Simulation summary

Crystal & Space group & Case & Method & Remark & Result \\
\hline
SiI$_{4}$ on Ni-terminated delta-Ni$_{2}$Si(100) (axes b < a < c) & - & - & rev-vdW-DF2 & this method missed its lab check on binding energies; some starts fell apart, so it may be short-lived & harmonic free energy of adsorption at 10 Pa (200 °C) -0.66 eV; harmonic free energy of adsorption at 10 Pa (300 °C) -0.39 eV; harmonic free energy of adsorption at 10 Pa (400 °C) -0.13 eV \\
gas-phase dissociation SiH3(SMe) → SiH3 + SMe & - & - & PBE0-D3(BJ)//ωB97X-D3(BJ) & not checked against measurements & bond dissociation energy at 0 K 3.47 eV \\
reaction C6H6* → cyclo[CCHCHCHCHCH]* + H* on Si-terminated TiSi(210) (axes b < c < a) & - & - & harmonic transition-state theory on RPBE//rev-vdW-DF2 & - & log10 of the backward rate constant in s⁻¹ (300 °C, per site at unit coverages) 9.5; log10 of the reaction probability per collision from the gas (300 °C) -13.3 \\
dissociative electron attachment to gas-phase CoCl(OH) producing CoCl⁻ and OH & - & - & r²SCAN-D4//ωB97X-D3(BJ) & not checked against measurements & thermochemical threshold energy at 0 K 2.60 eV \\
RuTi & Pm$\bar{3}$m & Al$_{Ru}$ defect & r2SCAN & - & Bader charge of Al 0.12 e; magnetic moment of Al 0.0 μB; relaxation volume 2.4 Å³; shortest Al-Ti distance 2.70 Å; shortest Al-Ru distance 3.03 Å \\
dissociative electron attachment to gas-phase TaCl$_{4}$(NH$_{2}$) forming NH$_{2}$⁻ and TaCl$_{4}$ & - & - & PBE0-D3(BJ)//ωB97X-D3(BJ) & not checked against measurements & thermochemical threshold energy at 0 K 3.04 eV \\
amorphous SiO2 with 4.1 OH per nm² & - & C atom (in C4H12N2Sn; bonded to 3 H and N; one of 4 alike) of the adsorbed product of the step O-H* + O-Sn(NMe2)3* → (O)2Sn(NMe2)2* + HNMe2 (earlier: Sn(NMe2)4 binds at O-H and loses NMe2 as HNMe2), coverage 0.69 per nm² & r²SCAN ΔSCF on r²SCAN+rVV10 geometries & not checked against measurements; one small patch, and a learned potential made the glass; the surface is metastable, as it has a lower form; the product may have lower forms & core-level C 1s binding-energy shift (relative to C bonded to 3 H and N in gaseous Sn(NMe2)4) 0.67 eV; initial-state part of the C 1s shift (relative to C bonded to 3 H and N in gaseous Sn(NMe2)4) 1.11 eV; final-state (screening) part of the C 1s shift (relative to C bonded to 3 H and N in gaseous Sn(NMe2)4) -0.44 eV \\
amorphous InGaZnO$_{4}$ with 6.9 OH groups/nm² & - & surface Ga atom (bonded to 3 O, and to F of the adsorbate; 1.5 Å below the adsorbate-free surface's top heavy atom) beside reacted NF3 (split into FNO (with O from the slab, with no bond to the surface), F (on Ga and Zn) and F (on Ga)), coverage 0.86 per nm² & r²SCAN+rVV10 & one small patch, and a learned potential made the glass; the surface is metastable, as it has a lower form; other products may be lower & shortest bond length Ga-O 1.82 Å; longest bond length Ga-O 1.87 Å; bond length Ga-F (to the adsorbate) 1.80 Å \\
gas-phase abstraction Co(tmeda)Cl2 + SiH3 → Co(tmeda)Cl + SiH3Cl & - & tmeda: tetramethylethylenediamine & r²SCAN-D4//ωB97X-D3(BJ) & the same calculation in ωB97M-V missed its lab check on activation energies; the saddle lies below the separated products & activation enthalpy at 298 K (from separated reactants, triplet path) -86.5 kJ/mol \\
Ti on Nb's site in amorphous NbN & - & mean over sites & r2SCAN & not checked against measurements; a learned potential made the glass; sites were chosen for an easy hop of the host's atom & binding energy to a neighbouring Nb vacancy (positive if they attract) 0.01 eV; barrier to hop into a neighbouring Nb vacancy 1.04 eV; activation energy of the vacancy hop relative to Nb's own (barrier difference less binding) -0.39 eV \\
HfO$_{2}$ (polar orthorhombic Pca2₁) doped with Al on 6.25% of the cation sublattice and charge-balanced by vacancies on 1.56% of O sites & - & stress-free, one quasi-random Hf30Al2O63 cell, uniform polarization reversal through the tetragonal structure & r²SCAN+rVV10 & the tetragonal structure is distorted & mean travel of the anions relative to the cations 0.476 Å; effective charge of an anion over its travel -1.94 e \\
β-Si3N4 & P63/m & Si on N's site next to interstitial H, charge -1, spin 1/2, on the N site with 3 Si at a mean 1.74 Å, about C1 symmetry, nucleus: Si with 3 N at 1.71 to 1.79 Å and 1 Si at 2.14 Å, 2.14 Å from the atom with the most spin & PBEsol on HSE06 geometries & this charge is never the stable one; the isotropic part lacks core polarization & isotropic ²⁹Si hyperfine coupling a 13.2 MHz; axial ²⁹Si hyperfine coupling b (A∥ = a + 2b) -2.38 MHz \\
gas-phase reaction Mo(CO)5(PMe3) → Mo(CO)5 + PMe3 & - & - & ωB97M(2)//PBE0-D3(BJ) & this method missed its lab check & bond dissociation enthalpy at 298 K 203.0 kJ/mol \\
wurtzite aluminum nitride & - & Na$_{i}$ defect, charge +1, no free-carrier scattering, 1e20 defects/cm³ & HSE06 (partly with r²SCAN force constants) + T-matrix and Boltzmann transport & the same calculation in r2SCAN missed its lab check on dopants that give free carriers; the defect's scattering is probably a little low & lattice thermal conductivity at 300 K (perpendicular to c) 221 W/(m K); lattice thermal conductivity at 300 K (along c) 196 W/(m K) \\
amorphous 3:1:1 indium-gallium-zinc oxide & - & In atom (with a share of the trapped electrons; neighbours O at 2.12, 2.16, 2.18 and 2.57 Å; nearest metal Zn at 2.93 Å; 1.77 Å from the defect) at an O vacancy (charge 0; the missing O was bonded to 2 In and 2 Zn; nearest metals In at 1.8 Å, Zn at 2.0 Å, Zn at 2.1 Å, In at 2.4 Å and Zn at 3.2 Å) & LAK on r²SCAN geometries & such values missed their lab check, which had only other elements; a learned potential made the glass & quadrupole coupling C_Q of ¹¹⁵In 324 MHz; field-gradient asymmetry η 0.17 \\
first-order saddle point on the gas-phase protolysis pathway from TiBr$_{4}$ + HI to TiBr$_{3}$I + HBr & - & singlet path & ωB97X-D3(BJ) & - & magnitude of the imaginary frequency 549 cm-1; total Hirshfeld charge on the first reactant's atoms -0.07 e \\
gas-phase reaction GaCl2(OtBu) → GaCl(OtBu) + Cl & - & - & PBE0-D3(BJ) & - & Ga-Cl distance to the leaving ligand in the reactant 2.120 Å; total Wiberg-Mayer bond order to the leaving ligand 0.95; relaxed force constant of the bond that breaks 248 N/m; Bader charge on the leaving ligand in the reactant -0.57 e; electronic dissociation energy to unrelaxed fragments 412 kJ/mol \\
chlorinated monoclinic HfO2(-111), with 2.3 terminal Cl and 6.9 bridging Cl per nm² & - & recoil ejection of Cl from the surface, kick along the outward normal to the Cl atom, which has 2 Cl-Hf bonds to the surface and lies 0.69 Å below the highest atom, 1.31 nm² cell at 0 K, one trajectory after a recoil of 6.276 eV & r²SCAN molecular dynamics & - & gain in potential energy (at 98.29 fs) 4.91 eV \\
loss of F⁻ from CF$_{3}$CN on gas-phase electron attachment to leave neutral CF$_{2}$CN & - & parent molecule: trifluoroacetonitrile & ωB97M-V//ωB97X-D3(BJ) & not checked against measurements & thermochemical threshold energy at 0 K 1.68 eV \\
diamond cubic silicon & - & H$_{i}$-Fe$_{i}$ complex, net spin 2 μB at charge +1 and 3 μB at charge 0, in a metastable form at charge 0 & r2SCAN & from an extrapolated curve; such values missed their lab check & relaxation energy (charge 0, from the geometry of charge +1) 0.22 eV \\
amorphous In-Ga-Zn oxide (In:Ga:Zn = 5:1:6) & - & In atom (bonded to 6 O; 3.91 Å from the defect) at an O vacancy holding one H (charge +1; as H on metal; the missing O was bonded to 1 In and 3 Zn; nearest metals Zn at 1.8 Å, In at 2.1 Å, Zn at 2.4 Å, Zn at 2.4 Å and In at 3.6 Å) & r2SCAN & not checked against measurements; a learned potential made the glass; without the cell's charged background, about 0.2 eV higher per unit of positive charge; with the core hole its sign may differ & initial-state In 1s binding-energy shift (relative to its element's mean in the defect-free film) -0.50 eV; initial-state In 1s binding-energy shift (relative to the same atom without the defect) -0.02 eV \\
bare MgO (100) substrate & - & surface O atom (bonded to 4 Mg, and to Si of the adsorbate; 0.5 Å above the adsorbate-free surface's top heavy atom) beside intact adsorbed SiCl4, coverage 0.71 per nm² & r²SCAN ΔSCF on r²SCAN+rVV10 geometries & its lab check passed, but had no case like this; a bond of the surface opens & core-level O 1s binding energy (from the vacuum level of the adsorbate-free surface, calibrated to one measured line) 536.07 eV; core-level O 1s binding-energy shift (relative to the substrate's own line) 2.20 eV; initial-state part of the O 1s shift (relative to the substrate's own line) 2.21 eV; final-state (screening) part of the O 1s shift (relative to the substrate's own line) -0.01 eV \\
ordinary bond between two C atoms close to where SiO$_{2}$ meets the polar faces of 4H-SiC (interface model 4) & - & 1.1 Å into the 4H-SiC from interface 1, the Si face, (0001), of 4H-SiC against SiO2, at a site bonded to 1 C + 3 Si, Fermi level at the VBM of 4H-SiC & r2SCAN & one site in one model; not checked against measurements & formation energy from the neutral site as built (charge 0) 0.00 eV; formation energy from the neutral site as built (charge -1) 3.75 eV \\
reaction cyclo[C(C(C)(CH2))CCC(CH2)CHCH]* → cyclo[C(CH2)CCCCHCH]* + CH2CC* on Ru(10-15) & - & - & harmonic transition-state theory on optB88-vdW//rev-vdW-DF2 & the same calculation in rev-vdW-DF2 missed its lab check on barriers & log10 of the forward rate constant in s⁻¹ (200 °C) -1.4; log10 of the forward rate constant in s⁻¹ (300 °C) 1.2; log10 of the forward rate constant in s⁻¹ (400 °C) 3.0; log10 of the backward rate constant in s⁻¹ (300 °C, per site at unit coverages) 4.7 \\
reaction Ir(EtCp)(cod)* + O* → Ir(cyclo[C(CHCH3)CHCHCHCH])(cod)* + OH* on Ir(111) & - & cod: 1,5-cyclooctadiene & RPBE//rev-vdW-DF2 & this method puts whole depositions too far uphill & reaction energy (each species adsorbed separately) -1.01 eV \\
4H-silicon carbide & - & Zn$_{C}$ defect, 4H polytype, hexagonal (h) C site, charge -1, 1 unpaired electron, no free-carrier scattering, 1e20 defects/cm³ & PBEsol (partly with r²SCAN force constants) + T-matrix and Boltzmann transport & the same calculation in r2SCAN missed its lab check on dopants that give free carriers; the defect's scattering is probably a little low; leaves out scattering by the defect's spin or reorientation; rough, as its electronic state depends on the k-points; sensitive to a small gap between the defect's levels & lattice thermal conductivity at 300 K (perpendicular to c) 107 W/(m K); lattice thermal conductivity at 300 K (along c) 110 W/(m K) \\
adsorbed CH$_{2}$CC on Si-terminated TaSi$_{2}$(10$\bar{1}$2) & - & - & optB88-vdW//rev-vdW-DF2 & the same calculation in rev-vdW-DF2 missed its lab check & formation energy (against CH4(g) and H2(g)) 3.46 eV \\
cubic diamond (carbon) & - & N$_{i}$ defect, charge -1, no free-carrier scattering, 1e20 defects/cm³ & r²SCAN + T-matrix and Boltzmann transport & this method missed its lab check on dopants that give free carriers & reduction of the lattice thermal conductivity at 300 K 62 %; added thermal resistivity at 300 K 0.70 m K/kW \\
HfZrO$_{4}$ (HZO) & P$\bar{1}$ & Bi$_{Zr}$ defect, an ordered alloy & G0W0@r²SCAN + r²SCAN relaxation energies & spin-orbit coupling matters here, and is left out; the host's gap may be too narrow; not converged with the cell's size; not checked against measurements & transition level above valence band (+1/-1) 1.92 eV \\
single Cl-for-O substitution in an amorphous oxide with cation composition In:Ga:Zn = 1:1:2 & - & mean over sites, Fermi level at the conduction band minimum, against ½Cl2 and ½O2 & DD-PBE0 & a learned potential made the glass; not checked against measurements & formation energy (charge +1) 2.07 eV \\
extra Mo atom in OSG (SiCOH) with a methyl group on every Si & - & charge +1, Fermi level at mid-gap, mean over cells' lowest sites & r2SCAN & not checked against measurements; the glass is a bond-switching model & solution energy (against bulk Mo) 4.61 eV; solution energy (against a free Mo atom) -1.00 eV \\
Cl/Ge(111) at a coverage of one Cl on every top-layer Ge atom & - & etch step (*Ge)3GeCl + H2O(g) + H2O(g) → (*Ge)3Ge(OH) + HCl(g) + H2O(g) (H2O replacing Cl, with a second H2O as the proton's relay), 1.25 nm² cell & r²SCAN+rVV10 & its k-points omit Γ, so the gap may be too wide & lowest unoccupied level of the slab (after the step, with any gaseous product gone, relative to vacuum) -4.84 eV \\